Calculations on an ordered monolayer of the carboxylic acid C13H26O2 (R-COOH → RCOO* + H*, R = dodecyl, H* on a surface anion) on bare rutile SnO₂(110) (4.66 molecules/nm², 2 per cell) with rev-vdW-DF2 (remark: this kind of calculation missed its lab check; sensitive to the slab's thickness; such changes were mostly too negative; not every molecule is bonded to the surface; protons moved, so the layer isn't quite the equation's product) yield a work function shift relative to the uncoated surface, from the vacuum potential step in the absence of band bending of -2.12 eV.
Calculations on an ordered monolayer of the phosphonic acid C12H27O3P (R-PO(OH)2 → RPO3H* + ½ H2, R = dodecyl) on bare Ni(111) (3.85 molecules per nm², 1 per cell) with BEEF-vdW on rev-vdW-DF2 geometries (remark: this kind of calculation missed its lab check; such changes were mostly too negative) yield a ΔΦ of -0.98 eV.